DFT results

Within r2SCAN on HSE06 geometries, the (Li_Ga + Sn_Ga) complex in wurtzite gallium mononitride (charge 0, spin 1/2, about C1 symmetry, nucleus: N with 3 Ga at 1.94 to 1.95 Å and 1 Li at 2.34 Å, with the most spin) is found to have a CQ(¹⁴N) of 3.64 MHz and a Voronoi spin population of the atom of 0.708 electrons.
Mg on Si's site next to Si on N's site in beta-Si3N4 [P63/m] (charge -2, spin 1/2, on the N site with 3 Si at a mean 1.74 Å, about Cs symmetry, nucleus: N with 2 Si at 1.64 to 1.65 Å and 1 Mg at 1.89 Å, 3.68 Å from the atom with the most spin) was studied in r2SCAN on HSE06 geometries, where its CQ(¹⁴N) equals 1.67 MHz and its Voronoi spin population of the atom equals 0.017 electrons.